First-principles data

In the lab, unstrained SnSSe (CdI2 type (C6), P-3m1) shows a = 3.716 Å. With PBE+D3(BJ), we obtain for SnSSe in P-3m1 (biaxially strained by +1% in the (0001) plane) a unit cell dimension a of 3.792 Å, a c-axis lattice parameter of 11.69 Å, a theoretical density of 5.243 g/cm^3, an avg. NN distance r_NN of 2.652 Å, a minimum distance from S to its nearest neighbors of 2.622 Å and a longest S–neighbour distance in the first coordination sphere of 2.622 Å.

Calculations on Bi3InTe3 in R3m (biaxially strained by +1% in the (0001) plane) with PBE+D3(BJ) yield a unit cell dimension a of 4.353 Å, a c-axis lattice parameter of 41.46 Å, a theoretical density of 8.233 g/cm^3, an avg. NN distance r_NN of 3.095 Å, a minimum distance from In to its nearest neighbors of 2.995 Å and a longest In–neighbour distance in the first coordination sphere of 3.246 Å.

With DFT (LDA), we obtain for SnSi11 in R3 (+4.5% biaxial strain in the (0001) plane) a unit cell dimension a of 6.988 Å, a c-axis lattice parameter of 18.89 Å, a theoretical density of 2.667 g/cm^3, an avg. NN distance r_NN of 2.392 Å, a minimum distance from Sn to its nearest neighbors of 2.548 Å and a longest Sn–neighbour distance in the first coordination sphere of 2.604 Å.

With PBE+U, we obtain for SrHoFe2O5 in P4/nmm a unit cell dimension a of 5.518 Å and a c-axis lattice parameter of 7.704 Å.

Calculations on In2GaAlN4 in P3m1 (-1.2% uniaxial strain along [0001]) with DFT-PBEsol yield a unit cell dimension a of 3.344 Å, a c-axis lattice parameter of 10.81 Å, a theoretical density of 6.065 g/cm^3, an avg. NN distance r_NN of 1.984 Å, a minimum distance from N to its nearest neighbors of 1.878 Å and a longest N–neighbour distance in the first coordination sphere of 2.173 Å.

Calculations on Tl6SiGeF14 in Cmmm (P = 6 GPa) with DFT-r2SCAN yield a unit cell dimension a of 10.66 Å, a lattice constant b of 10.69 Å, a c-axis lattice parameter of 5.761 Å, a theoretical density of 8.058 g/cm^3, an avg. NN distance r_NN of 2.093 Å and a minimum distance from Si to its nearest neighbors of 1.688 Å.

Experimentally, LaAlO3 (rhombohedral perovskite, R-3c) has a density of 6.51 g/cm³. With DFT-PBEsol, we obtain for LaAlO3 (lanthanum aluminium oxide) in Imma a unit cell dimension a of 5.339 Å, a lattice constant b of 7.539 Å, a c-axis lattice parameter of 5.362 Å, a theoretical density of 6.583 g/cm^3, an avg. NN distance r_NN of 2.010 Å and a minimum distance from Al to its nearest neighbors of 1.899 Å.

Calculations on SeMoO6 in P4/mmm (P = 7.5 GPa) with DFT-PBEsol yield a unit cell dimension a of 3.684 Å, a c-axis lattice parameter of 7.268 Å, a theoretical density of 4.561 g/cm^3, an avg. NN distance r_NN of 1.814 Å and a mean bond length between the Se site and its 6 nearest neighbours of 1.817 Å.

Calculations on In2AlScN4 in P2/m (biaxially strained by -1% in the (001) plane) with DFT-PBE yield a unit cell dimension a of 5.469 Å, a lattice constant b of 3.170 Å, a c-axis lattice parameter of 5.553 Å, a theoretical density of 6.528 g/cm^3, an avg. NN distance r_NN of 2.193 Å and a minimum distance from In to its nearest neighbors of 2.264 Å.

With DFT (LDA), we obtain for Ta3VO10 in Pm (+1.2% biaxial strain in the (001) plane) a unit cell dimension a of 3.894 Å, a lattice constant b of 3.798 Å, a c-axis lattice parameter of 12.47 Å, a theoretical density of 6.786 g/cm^3, an avg. NN distance r_NN of 1.836 Å and a minimum distance from Ta to its nearest neighbors of 1.832 Å.

In the lab, CuTi (amorphous) shows a density of 6.25 g/cm³. Calculations on CuTi in R-3m with DFT-PBE yield a unit cell dimension a of 2.712 Å, a c-axis lattice parameter of 13.71 Å, a theoretical density of 6.352 g/cm^3 and an avg. NN distance r_NN of 2.712 Å.

With rev-vdW-DF2, we obtain for GeBi2Sb2I2 in R-3m (biaxially strained by -0.8% in the (0001) plane) a unit cell dimension a of 4.339 Å, a c-axis lattice parameter of 42.82 Å, a theoretical density of 7.050 g/cm^3, an avg. NN distance r_NN of 3.095 Å, a minimum distance from Ge to its nearest neighbors of 2.982 Å and a longest Ge–neighbour distance in the first coordination sphere of 2.982 Å.